Simulation summary

amorphous Ga-Zn oxide (Ga:Zn = 1:5), O atom (bonded to 2 Ga and 1 Zn at 1.83 to 2.02 Å), defect-free, quenched sample 4 / HSE06 on r2SCAN geometries (remark: such values missed their lab check; a learned potential made the glass; the sign means little, as η is near 1) / oxygen-17 quadrupolar coupling C_Q: -4.84 MHz
non-crystalline SiO2 carrying 4.1 OH per nm² of surface, Ru atom (bonded to 3 O of the surface) of the adsorbed product of the step O-H* + O-Ru(EtCp)* → (O)2Ru* + EtCpH (earlier: Ru(EtCp)(dmpd) binds at O-H and loses dmpd as Hdmpd; dmpd = 2,4-dimethylpentadienyl), adsorbed at an areal density of 0.69/nm² / PBEsol ΔSCF on r2SCAN+rVV10 geometries (remark: not checked against measurements; one small patch, and a learned potential made the glass; the surface is metastable, as it has a lower form; the product may have lower forms; less sure, as electrons probably drifted into a level that the hole pulls down; about the mean of a spin-split line; functionals disagree widely; less sure for a transition metal in a compound) / core-level Ru 3d5/2 binding-energy shift (relative to Ru bonded to 10 C in gaseous Ru(EtCp)(dmpd)): 2.61 eV
Sc,V-codoped polar orthorhombic HfO2 (Pca2₁) with 6.25% Sc and 6.25% V on the cation sites, all stresses relaxed to zero, one SQS model Hf28Sc2V2O64, homogeneous (not domain-wall) switching with polar and spacer layers swapped / r2SCAN+rVV10 (remark: this method missed its lab check; another path to the same state is lower; real films switch at far lower fields) / intrinsic Ec from the steepest slope of the path (forward): 11.6 MV/cm / intrinsic coercive field for backward switching, from the steepest slope of the energy path: 11.4 MV/cm
Mg/W co-doped tetragonal ZrO2 (P42/nmc) with 6.25% Mg and 6.25% W on the cation sites, zero stress, one Zr28Mg2W2O64 special quasirandom structure (SQS) / r2SCAN (remark: not checked against measurements; the tetragonal cell is distorted, and is tetragonal only on average) / direction-averaged optical permittivity: 4.99
amorphous phase of InGaZnO4 (3 K/ps quench), Ga atom (bonded to 4 O; 2.92 Å from the defect) at interstitial H (charge +1; as a hydroxyl; nearest metals Ga at 2.5 Å, In at 2.7 Å, Ga at 2.9 Å, In at 3.1 Å and Zn at 3.1 Å) / r2SCAN (remark: not checked against measurements; a learned potential made the glass; without the cell's charged background, about 0.2 eV higher per unit of positive charge; with the core hole its sign may differ) / Ga 1s binding energy shift in the initial-state approximation, relative to the Ga mean in the pristine film: -0.01 eV / initial-state Ga 1s core-level binding energy shift relative to the same atom in the defect-free structure: 0.15 eV
tetragonal-phase (P4mm) PbTiO3 (001) capacitor with a SrO-ended SrRuO3(001) lower electrode and an Al(001) upper electrode, shorted, 17 cation planes, TiO2-terminated, cubic perovskite SrRuO3 and fcc Al electrodes strained to the film, abrupt single-domain model, P down, away from the top interface / r2SCAN+rVV10 (remark: not checked against measurements; an electrode reconstructed; carriers spilled into the film in r2SCAN+rVV10, so barriers and fields reflect a pinned band edge, not the interface) / out-of-plane polarization ratio P_mid-film/P_bulk: 98 %
alpha-aluminum oxide, magnesium–vacancy defect pair (Mg_Al–V_O), spin-polarized, total moment 1 μB at charge state 0 and 0 μB at charge state -1 / HSE06 (remark: such energies were too low in their lab check) / vertical emission energy for radiative electron capture at charge state 0: 1.88 eV / vertical optical ionization energy, electron to the conduction band, initial charge state -1: 5.10 eV / classical (Franck-Condon) emission energy for radiative hole capture at charge -1: 3.01 eV / vertical excitation energy from the VBM to the defect level, initial charge state 0: 6.24 eV
a-InGaZnO (In:Ga:Zn = 1:4:1), O atom (neighbours Ga at 1.80 Å (which has 4 O), In at 2.07 Å (6 O), Zn at 2.09 Å (5 O)), pristine, quenched model 7, 1 eV broadening, energies calibrated against the measured ZnO peak / r2SCAN with a full core hole (remark: not checked against measurements; a learned potential made the glass) / absolute height of the 1st of 4 peaks in the oxygen K-edge absorption spectrum: 0.93 Mb / oxygen K-edge photoabsorption cross section at peak 2 of 4: 0.88 Mb / O K-edge absorption cross section at the 3rd of 4 peaks: 0.57 Mb / O K-edge XAS peak cross-section (peak 4 of 4): 0.45 Mb
a-InGaZnO (In:Ga:Zn = 1:1:2), Zn atom (bonded to 4 O; 3.90 Å from the defect) at an O vacancy holding one H (charge -1; as H on metal; the missing O was bonded to 1 Ga and 2 Zn; nearest metals Zn at 1.6 Å, Ga at 1.7 Å, Zn at 2.1 Å, Zn at 3.2 Å and Ga at 3.3 Å) / r2SCAN (remark: such values missed their lab check; a learned potential made the glass; it may ionize in a larger cell; metals trap two of the electrons, and in HSE06 such forms are almost never as stable as charge +1) / C_Q (e²qQ/h) of ⁶⁷Zn: -30.4 MHz / EFG asymmetry parameter η: 0.52
a shorted capacitor of polar (Pca21) Hf0.5Zr0.5O2 (001) between Hf(0001) electrodes, 8 cation planes thick, ordered alloy, hcp Hf strained to fit the film, abrupt single-domain model, polarization counted from cubic fluorite / PBEsol on r2SCAN+rVV10 geometries (remark: the same calculation in r2SCAN+rVV10 missed its lab check; the electrode is strained by up to 5.1%; includes any change in the interface's bonding) / switching-induced shift of the electron injection barrier (P away from minus toward the electrode): -0.54 eV
monoclinic ZrO2 [P21/c], Ni on Zr's site, net spin 2 μB at charge -2 and 1 μB at charge -3 / HISS (remark: one vibration describes it poorly; such values missed their lab check) / Huang–Rhys factor in charge state -2, starting from the geometry of charge state -3: 54 / ħΩ (charge -2, -2/-3 configuration coordinate): 25 meV / ħΩ (charge -3, -2/-3 configuration coordinate): 18 meV
atomic N adsorbed on amorphous Si2N2O with 1.7 NH2, 3.4 OH and 3.4 NH per nm², coverage 0.85 per nm² / r2SCAN+rVV10 (remark: not checked against measurements; one small patch, and a learned potential made the glass; the surface is metastable, as it has a lower form; a bond of the surface opens) / Ead (negative values indicate attraction to the surface): -2.73 eV / adsorption energy using one-half the total energy of free N2 as the zero: 2.06 eV
fluorinated monoclinic HfO2(-111), with 18.3 F per nm², O atom (bonded to H and O, and to Hf of the surface; donating an H bond to F) of intact adsorbed H2O2, coverage 0.76 per nm² / r2SCAN ΔSCF on r2SCAN+rVV10 geometries (remark: its lab check passed, but had no case like this; the surface is metastable, as it has a lower form; a bond of the surface opens) / O 1s CLS in the initial-state approximation, relative to the substrate peak: 2.26 eV
substitutional N on the O site in amorphous In-Ga-O (In:Ga = 1:5), O site, first coordination shell in the undefected structure: 3 Ga at 1.84, 1.85, 2.14 Å / HISS (remark: a learned potential made the glass; not checked against measurements, and a related check on crystals missed; a single hole may be bound too weakly; one site in one model) / effective U of the defect: 0.66 eV
aqueous conversion of [Ba(C3H3O4)(H2O)8]⁺ (capped square antiprismatic, singlet, ligand bound by 1 carboxyl O, protonated at carboxyl O) to [Ba(C3H3O4)(H2O)6]⁺ (dodecahedral, singlet, ligand bound by 2 carboxyl O, protonated at carboxyl O), balanced by liquid water; ligand, in any protonation state: malonate / PBE0-D3(BJ)/SMD//B3LYP-D4 with no outer waters (remark: not checked against measurements) / Gibbs energy change under standard-state conditions at 25 °C: -16.2 kJ/mol
Ru(0001), with a quarter layer of O in hcp hollows (2×2), C atom (bonded to 3 H and C; one of 2 alike) of intact adsorbed HNEt2, coverage 0.99 per nm² / RPBE ΔSCF on r2SCAN+rVV10 geometries (remark: its lab check passed, but had no case like this; the hole is probably overscreened in this small cell) / C 1s binding energy (referenced to the Fermi level, calibrated to one measured line): 284.69 eV
HCO on the (110) surface of molybdenum precovered with 2.9 (CH3)3CN species per nm², lateral cell area: 1.75 nm² / rev-vdW-DF2 (remark: this method missed its lab check on clean surfaces) / reaction energy to form it from the gases CH4, H2O and H2: 0.55 eV
reaction CoCp(CO)2* → Co(CO)2* + (Cp)* on Si-terminated CoSi2(111) precovered with 8.1 H per nm², lateral cell area: 1.49 nm² / rev-vdW-DF2 (remark: this method missed its lab check on clean surfaces' barriers; the layer has a lower arrangement that the search missed; DFT didn't follow the whole path) / ETS − EIS, with the adsorbed reactant as initial state: 0.70 eV / transition-state energy referenced to the vapor-phase reactant: -0.68 eV
a-InGaZnO (In:Ga:Zn = 2:1:2), Zn atom (bonded to 5 O; 2.79 Å from the defect) at an O vacancy holding one H (charge +1; as H on metal; the missing O was bonded to 2 Ga and 1 Zn; nearest metals Ga at 1.7 Å, Zn at 2.1 Å, Ga at 2.8 Å, Zn at 2.9 Å and In at 3.4 Å) / LAK on r2SCAN geometries (remark: such values missed their lab check; a learned potential made the glass; includes a lasting rearrangement of the glass) / C_Q (e²qQ/h) of ⁶⁷Zn: -22.3 MHz
niobium nitride (NbN) [Fm-3m], under hydrostatic tension / RPBE (remark: not checked against measurements; in r2SCAN the structure is unstable, or nearly so, even before it's strained; earlier instabilities weren't tested) / ideal strength under isotropic triaxial tension (first maximum of the Cauchy stress): 47.2 GPa / mean linear engineering strain at peak stress: 16 %
germanium (space group Fd-3m) substitutionally doped with vanadium to 3.4×10²⁰ atoms/cm³ (0.781 atomic percent), neutral dopants arranged periodically, fixed undoped r2SCAN cell, without spin-orbit interaction, Ec evaluated at L / LAK on r2SCAN geometries (remark: not checked against measurements) / rigid-band Fermi energy measured downward from the valence band edge of the dopant-free host at matched hole density: 0.209 eV / density of states at EF with the host bands unperturbed and EF shifted to give the same hole concentration: 2.6e+21 per eV per cm³
pyridine adsorbed on clean TaC(100), molecular adsorbate, areal density 0.78 nm⁻² / vdW-DF2 / shortest N(adsorbate)-Ta(surface) bond length: 2.41 angstrom
amorphous Si3N4 with 4.3 F and 4.3 NH per nm², etch step ClF3(g) → ClF2 (on a further N) + F (on the site's own Si), with none of the surface's bonds parted (the first reaction of ClF3 near the Si-N back bond of (*N)SiF3; once the site has reacted with 2 HF), at a site with one Si that starts bonded to F at 1.57, F at 1.58, F at 1.58 and N at 1.67 Å, 1.16 nm² cell / RPBE//r2SCAN+rVV10 (remark: not checked against measurements; one patch of a glass that a learned potential made; one site of one small amorphous model; the surface is metastable, as it has a lower form) / adsorption energy of the pre-reaction complex (negative if exothermic): -0.38 eV
4H-silicon carbide, boron–germanium defect pair (B_Si–Ge_Si), 4H polytype, charge 0, spin 1/2, on the hexagonal site of Si and the hexagonal site of Si, about C1 symmetry, nucleus: C with 4 Si at 1.89 to 1.90 Å, 2.96 Å from the atom with the most spin / DD-PBE0 on HSE06 geometries / isotropic HFCC for ¹³C: 11.4 MHz / dipolar part of the ¹³C hyperfine interaction, (A∥ − A_iso)/2: 6.46 MHz / atomic spin population (Voronoi partitioning): 0.057 electrons
ordered Hf0.5Zr0.5O2 [Pc], tungsten–oxygen defect pair (W_Hf–O_i), polar orthorhombic phase, Hf and Zr in alternate (001) planes, charge +1, spin 1/2, about C1 symmetry, nucleus: O with 1 Hf at 1.97 Å and 2 Zr at 2.01 to 2.08 Å, 2.48 Å from the atom with the most spin / HSE06 (remark: this charge is never the stable one) / ¹⁷O HFC principal value Aii (lowest in magnitude): -0.34 MHz / ¹⁷O HFC principal value Aii (second largest in magnitude): -0.50 MHz / principal component of A(¹⁷O) with the largest absolute value: -7.62 MHz / core-polarisation term of the isotropic ¹⁷O HFCC: 1.71 MHz
initially bare Si(100), with buckled dimers (p(2×2)), after adding 13.5 F per nm², one impact of a neutral 35 eV Ar atom, incident along the normal, on a line that passes 0.72 Å from F 1.0 Å above the top and 1.81 Å from Si 0.2 Å below the top, slab at 0 K / r2SCAN molecular dynamics (remark: one trajectory, not a mean) / max. Ar depth relative to the highest host atom (positive below, negative above): -0.47 angstrom / nearest approach of the impinging particle to any fluorine atom: 1.49 angstrom / nearest approach of the impinging particle to any silicon atom: 2.59 angstrom / maximum recoil energy of any Si target atom: 12.80 eV / maximum recoil energy of any F target atom: 6.67 eV
2H-WS2 (P63/mmc) with Cl on 2.08% of the S sites (7.7×10²⁰ cm⁻³), bulk layered crystal, periodic array of neutral dopants, at the undoped r2SCAN+rVV10 lattice, site symmetry 3m, no spin-orbit coupling / TASK on r2SCAN+rVV10 geometries (remark: not checked against measurements) / computed EC − EV of the undoped host: 1.374 eV
the aqueous conversion of [CeF3(OH)(H2O)3] (pentagonal bipyramidal, singlet) to [CeF3(OH)(H2O)] (trigonal bipyramidal, singlet), balanced by liquid water / PBE0-D3(BJ)/SMD//B3LYP-D4 with no outer waters (remark: not checked against measurements) / Gibbs energy change under standard-state conditions at 25 °C: -4.9 kJ/mol
an antiparallel bilayer of CdCl2 on GaSe in AbbA BaC stacking, sites lettered from the bottom, anions in capitals, strained to a common lattice / rev-vdW-DF2 with spin-orbit coupling (remark: not checked against measurements) / energy of the top of the valence band measured from the vacuum level on the upper side, at 0.25 of the distance from Γ to K: -5.922 eV / layer 1 contribution to the VBM (layers counted from the bottom): 96 % / layer 2 contribution to the VBM (layers counted from the bottom): 4 % / EC(Γ) − E_vac,top: -4.372 eV / contribution of layer 1 from the bottom to the conduction band minimum: 53 % / contribution of layer 2 from the bottom to the conduction band minimum: 47 %
Co(CO)3(NO)* on Al/Co-terminated CoAl(110) precovered with 14.3 Al*/nm², lateral cell area: 0.91 nm² / rev-vdW-DF2 (remark: the surface itself rearranges; the layer rearranges into a lower form than its reference; an adsorbed state may be short-lived) / d_N–O of the adsorbed species: 1.56 angstrom
single Zr-for-Rh substitution in the uppermost atomic plane of Rh(100) / RPBE on rescaled rev-vdW-DF2 geometries (remark: the same calculation in rev-vdW-DF2 missed its lab check on pure metals) / ΔE_sub (Zr from Zr(s), Rh to Rh(s)): -2.38 eV / segregation energy relative to the equivalent site 3.7 Å below the surface (negative if this site is favored): -0.40 eV
clean In0.5Ga0.5As(110), recoil ejection of As from the surface, kick 25° from the outward normal at a random open azimuth to the As atom, which has 2 As-In and 1 As-Ga bonds to the surface and is outermost, 1.46 nm² cell at 0 K, one trajectory after a recoil of 7.719 eV / r2SCAN molecular dynamics / potential energy gained by the system at time 156.65 fs: 5.56 eV / potential energy gained by the system at time 197.37 fs: 5.95 eV / potential energy gained by the system at time 252.64 fs: 6.17 eV